With r2SCAN, we obtain for a Ga atom (bonded to 5 O; 3.85 Å from the defect) at an O vacancy (charge 0; the missing O was bonded to 3 Ga; nearest metals Ga at 1.7 Å, Ga at 1.9 Å, Ga at 3.1 Å, Ga at 3.2 Å and Ga at 3.7 Å) in amorphous Ga2O3 (remark: such values missed their lab check; a learned potential made the glass; includes a lasting rearrangement of the glass) a NQCC C_Q for Ga-71 of 9.2 MHz and an EFG asymmetry parameter η of 0.78. Calculations on the reaction Ru(EtCp)(NC4H4) → Ru(NC4H4)* + EtCp* (Ru(EtCp)(NC4H4) = (ethylcyclopentadienyl)(pyrrolyl)ruthenium) on native copper oxide modeled as Cu2O(100) with 5.6 bridging OH nm⁻² (A = 1.43 nm², P = 10 Pa) with transition-state theory on r2SCAN+rVV10 (remark: this method missed its lab check on sticking probabilities; the product can fall back, so it assumes a further step that takes 1 s; with estimated vibrations) yield a base-10 logarithm of the per-site net rate in s⁻¹ at 150 °C, assuming no competing reactions of -28.5, a base-10 logarithm of the per-site net rate in s⁻¹ at 250 °C, assuming no competing reactions of -24.8, a base-10 logarithm of the per-site net rate in s⁻¹ at 350 °C, assuming no competing reactions of -23.1 and a base-10 logarithm of the per-site net rate in s⁻¹ at 450 °C, assuming no competing reactions of -21.9. With r2SCAN, we obtain for the Σ3 (111)[1-10] symmetric tilt CSL boundary in CsCl-type RhAl with Rh substituted by Mn (area per solute atom of 0.61 nm²) (remark: not checked against measurements) a segregation energy at the most stable site, relative to a substitutional site in bulk RhAl (negative = favorable segregation) of -0.40 eV. Calculations on Ge-doped monoclinic ZrO2 (P21/c) with 12.5% of the cations substituted and the dopants clustered on neighboring sites (relaxed lattice, Zr28Ge4O64 simulation cell) with r2SCAN+rVV10 (remark: not checked against measurements; the monoclinic phase is strongly distorted) yield an average high-frequency dielectric constant ε∞ of 4.82. Calculations on an isolated Ru adatom on Co(0001) with 25% Zn in the top layer with RPBE (remark: the same calculation in r2SCAN+rVV10 missed its lab check on metal adatoms; the added element's arrangement is assumed) yield an Eb of the adatom relative to the free atom (negative = bound) of -4.235 eV. With r2SCAN+rVV10//rev-vdW-DF2, we obtain for Ti(CH3CH(CH3)O)3(CH3C(CH3)O) adsorbed on Al-terminated γ-TiAl(110) (remark: the same calculation in rev-vdW-DF2 missed its lab check; the slab's lower magnetic state isn't used) a formation energy referenced to solid Ti and gas-phase CH4, H2O and H2 of 2.40 eV. With LDA, we obtain for wurtzite GaN alloyed with B at 4.17% of the cation sites ((0001) film, +2% biaxial strain, one Ga46B2N48 SQS) (remark: the same calculation in r2SCAN+rVV10 missed its lab check) an ordinary component of the high-frequency dielectric tensor, E ⊥ c of 5.84 and an optical dielectric constant along the c-axis of 5.85. Calculations on amorphous Zr2Si (melt-quenched) with r2SCAN on PBEsol geometries (remark: a learned potential made the glass) yield a DOS at the Fermi level of 0.72 states/(eV atom) and an energy above the I4/mcm crystal of 0.297 eV/atom. With LAK on r2SCAN geometries, we obtain for an O atom (bonded to 1 In and 2 Ga; 3.78 Å from the defect) at an O vacancy (charge 0; the missing O was bonded to 1 In and 2 Zn; nearest metals Zn at 1.4 Å, In at 1.7 Å, Zn at 1.8 Å, In at 3.2 Å and Zn at 3.5 Å) in amorphous InGaZnO4 (cooled at 270 K/ps) (remark: such values missed their lab check; a learned potential made the glass; the structure isn't a minimum in HSE06; the sign means little, as η is near 1) an oxygen-17 quadrupolar coupling C_Q of 2.97 MHz. Calculations on ZrCpCl2 adsorbed on Si-terminated ZrSi2(021) (axes c < a < b) with rev-vdW-DF2 yield a minimum adsorbate–surface Zr–Si distance of 2.73 Å, a shortest adsorbate-surface Zr-Zr bond length of 3.56 Å, a minimum adsorbate–surface Cl–Zr distance of 2.68 Å, a longest Zr–C bond in the adsorbed species of 2.51 Å, a carbon–carbon bond length in the adsorbate of 1.42 Å and an internal Zr-Cl bond length of the adsorbate of 2.55 Å. Calculations on an adsorbed layer of oxygen atoms on the Si termination of TiSi(210) (lattice constants a > c > b) (in-plane cell area 0.97 nm²) with rev-vdW-DF2 (remark: not checked against measurements; the surface itself rearranges; may be far too high, as forms that rebuild the surface were set aside; the thin slab's top layer has slid) yield a ΔEf per adsorbate at 21.5 nm^-2 vs. O2(g), mean of -3.68 eV. Calculations on AlH3(NMe3) adsorbed on bare NiAl(110) (coverage 1.08 per nm², intact) with r2SCAN+rVV10 (remark: this method missed its lab check) yield an adsorption energy, defined as E(adsorbate/surface) − E(surface) − E(free adsorbate) of -2.31 eV. Calculations on the reaction 1/2 [IrCl3]2(g) → Ir(s) + 3/2 Cl2(g) with rev-vdW-DF2 (remark: this method missed its lab check, putting depositions too far uphill) yield an electronic reaction energy ΔEr of 0.67 eV, a reaction free energy at 200 °C with each gas at 1 bar of 0.05 eV, a reaction free energy at 300 °C with each gas at 1 bar of -0.07 eV and a reaction free energy at 400 °C with each gas at 1 bar of -0.19 eV. With scalar-relativistic ωB97M-V, we obtain for a single gas-phase pair of neutral Xe and La atoms (most stable electronic state found, E = 0 for the dissociated atoms) (remark: not checked against measurements) a V(r = 1.4 Å) of 91.05 eV, a V(r = 1.5 Å) of 66.76 eV, a V(r = 1.6 Å) of 48.32 eV, a V(r = 1.8 Å) of 24.87 eV, a V(r = 2 Å) of 12.85 eV and a V(r = 2.2 Å) of 6.643 eV. Calculations on the reaction RuH2* + H* → RuH* + H2* on Al-terminated RuAl(100) with harmonic transition-state theory on optB88-vdW//rev-vdW-DF2 (remark: the same calculation in rev-vdW-DF2 missed its lab check on barriers; a stray imaginary mode, so a lower structure may lie near; a lower minimum lies just before the saddle; no saddle was found on the path) yield a common logarithm of the rate constant of the forward reaction in s⁻¹ per site, at 200 °C and unit coverages of 4.0, a common logarithm of the rate constant of the forward reaction in s⁻¹ per site, at 300 °C and unit coverages of 6.4 and a common logarithm of the rate constant of the forward reaction in s⁻¹ per site, at 400 °C and unit coverages of 8.1. With RPBE//r2SCAN+rVV10, we obtain for the ligand transfer F* + SiCl4 → Cl* + SiFCl3, which hands Cl to a top Zr atom (originally bonded to 6 F) on (-111) crystal plane of beta-phase ZrF4, as a surface (surface area of 1.80 nm² per cell) (remark: r2SCAN+rVV10 missed its lab check on barriers) a reaction barrier with respect to the adsorbed reactant of 0.93 eV, an apparent activation barrier relative to the separated reactants of 1.38 eV, a barrier for the reverse step, starting from the adsorbed products of 1.16 eV and an overall activation energy with desorption included, taken as the largest climb from any state to a later one of 1.38 eV. With transition-state theory on r2SCAN+rVV10, we obtain for benzenethiol adsorbed on bare TiN(100) surface (A = 1.16 nm² per cell) (remark: not checked against measurements) an Arrhenius E_des for intact molecular desorption at 250 °C of 1.11 eV, a log10 of the prefactor of molecular desorption in s⁻¹ at 250 °C of 17.4, a base-10 logarithm of the rate constant for desorption of the intact molecule in s⁻¹ at 150 °C of 4.2, a base-10 logarithm of the rate constant for desorption of the intact molecule in s⁻¹ at 250 °C of 6.8, a base-10 logarithm of the rate constant for desorption of the intact molecule in s⁻¹ at 350 °C of 8.5 and a base-10 logarithm of the rate constant for desorption of the intact molecule in s⁻¹ at 450 °C of 9.7. Calculations on the gas-phase reaction In(C5Me5) → In + C5Me5 with r2SCAN-D4//PBE0-D3(BJ) (remark: not checked against measurements; spin-orbit coupling is treated only roughly) yield a BDE at 298 K of 262.3 kJ mol⁻¹. Calculations on Ga3Pd7 (C2/m, monoclinic) (r²SCAN geometry, b < c < a setting) with LAK + Boltzmann transport with a constant relaxation time (remark: the same calculation in r2SCAN missed its lab check on Hall coefficients for a constant mean free path; so anisotropic that a polycrystal's value can lie far from the mean) yield a 295 K ordinary Hall coeff. (low field, avg. over directions, − for electrons, + for holes) of 0.384 ×10⁻¹⁰ m³/C. With transition-state theory on r2SCAN+rVV10, we obtain for the reaction Pt(MeCp)Me3 → Pt(MeCp)Me2* + Me* (dissociative adsorption) on (0001)-oriented Ru surface carrying 25% of a monolayer of O in hcp hollows with 2×2 ordering (A = 1.01 nm² per surface cell) (remark: this method missed its lab check on barriers; a higher saddle may lie on the way) a log10 k_ads→TS (k in s⁻¹) at 100 °C of 6.6, a log10 k_ads→TS (k in s⁻¹) at 200 °C of 7.9, a log10 k_ads→TS (k in s⁻¹) at 300 °C of 8.8 and a log10 k_ads→TS (k in s⁻¹) at 400 °C of 9.4. Calculations on a neutral Ti vacancy in TiAl3 (I4/mmm) (removed Ti referred to the pure element) with r2SCAN+rVV10 on rescaled r2SCAN geometries (remark: not checked against measurements) yield a formation enthalpy of 2.8 eV. With RPBE, we obtain for Mo (Im-3m) (in shear on (112) along [11-1], other stresses relaxed) (remark: past the first instability in r2SCAN) a Cauchy shear stress at 28% shear strain of 19.0 GPa, a Cauchy shear stress at 31.5% shear strain of 19.8 GPa, a Cauchy shear stress at 35% shear strain of 20.4 GPa, a Cauchy shear stress at 38.5% shear strain of 20.1 GPa and a Cauchy shear stress at 42% shear strain of 18.1 GPa. Calculations on a Cl atom (in CH3Cl2Si; bonded to Si, and to Ni of the surface) of reacted SiMeCl3 (split into CH3Cl2Si (on Ni and Si) and Cl (on Si)) on clean NiSi(010) slab (Miller indices referred to the Pnma cell with b shortest) (0.89 nm⁻² coverage) with r2SCAN ΔSCF on r2SCAN+rVV10 geometries (remark: not checked against measurements; the thin slab distorts; the surface is metastable, as it has a lower form; other products may be lower) yield a core-level Cl 2p3/2 binding-energy shift (relative to Cl bonded to Si in gaseous SiMeCl3, after adding the adsorbate-free surface's work function) of -2.03 eV, an initial-state part of the Cl 2p3/2 shift (relative to Cl bonded to Si in gaseous SiMeCl3, after adding the adsorbate-free surface's work function) of 0.47 eV and a final-state (screening) part of the Cl 2p3/2 shift (relative to Cl bonded to Si in gaseous SiMeCl3, after adding the adsorbate-free surface's work function) of -2.50 eV. With PBE0-D3(BJ)//ωB97X-D3(BJ), we obtain for the gas-phase dissociation ZrCl2(OEt) → ZrCl2 + OEt (remark: not checked against measurements; a structure keeps a stray imaginary mode) a BDE(0 K) of 5.08 eV. Calculations on a W atom (bonded to 1 O at 2.12 Å and 10 W at 2.61 to 3.29 Å; in the electrode's outer plane) in a stack of amorphous HfO2 sandwiched between two W(110) electrodes with r2SCAN ΔSCF (remark: atoms' shifts narrowly missed their lab check; one small model of the interface; the stack has a lower, rebuilt form) yield a W 4f7/2 BE (vs. EF, calibrated to one measured line) of 31.23 eV and a W 4f binding energy shift relative to the average peak position in the electrode interior of 0.14 eV. Calculations on Li-Y co-doped wurtzite ZnO with 4.17% Li and 4.17% Y on the cation sites (single-domain, fully relaxed Zn44Li2Y2O48 supercell, one special quasi-random structure) with r2SCAN (remark: not checked against measurements) yield an elastic constant C11 of 194 GPa, an elastic constant C12 of 119 GPa, an elastic constant C13 of 107 GPa, an elastic constant C33 of 187 GPa and an elastic constant C44 of 37 GPa. With r2SCAN+rVV10, we obtain for perovskite-type SrZrO3 in which calcium replaces 2 of the strontium atoms in 8 formula units (single SQS, relaxed to zero stress) (remark: not checked against measurements) a formation energy relative to 0.75 perovskite SrZrO3 + 0.25 perovskite CaZrO3 of 38.2 meV per formula unit. With PBEsol on r2SCAN+rVV10 geometries, we obtain for perovskite SrHfO3 with 4 Ca for Sr in 8 formula units (one quasi-random cell, stress-free, space group Pm, pseudocubic axes a ≤ b ≤ c) (remark: this method missed its lab check) an optical dielectric constant ε_opt (E ∥ a) of 4.41, a high-frequency dielectric constant along b of 4.44 and a c-axis electronic dielectric constant of 4.47. With ωB97M-V//ωB97X-D3(BJ), we obtain for the gas-phase dissociative electron attachment e⁻ + BCl2(NEtMe) → BCl2⁻ + NEtMe (remark: not checked against measurements) a thermochemical threshold at 0 K of 3.97 eV. Calculations on H2Se precursor or reactant on an unpassivated α-Al2O3(0001) surface (0.73 intact molecules per nm²) with r2SCAN+rVV10 (remark: at best metastable, as a reacted form is lower in r2SCAN+rVV10) yield a net Bader charge of the adsorbate of 0.01 e and a vacuum level shift upon adsorption of -0.28 eV. Calculations on an interstitial H2 molecule in amorphous In-Zn oxide (In:Zn = 1:3) (mean over sites beside voids, Fermi level at the conduction band minimum, against H2 gas) with HSE06 (remark: a learned potential made the glass; not checked against measurements) yield a formation energy of intact H2 in charge state 0 of 0.45 eV. With r2SCAN-D4/SMD//B3LYP-D4, we obtain for the aqueous reaction CH3C(O)OOH + H16OSi10 (SMILES O[SiH]1[SiH]2[SiH2][SiH]3[SiH2][SiH]([SiH2]2)[SiH2][SiH]1[SiH2]3) → CH3COOH + H16O2Si10 (SMILES O[Si]1(O)[SiH]2[SiH2][SiH]3[SiH2][SiH]([SiH2]2)[SiH2][SiH]1[SiH2]3) (in pure water, 1 M undissociated molecules, continuum solvation only) (remark: checked against only a few measurements) a G(products) − G(reactants) at 25 °C of -422.1 kJ mol⁻¹.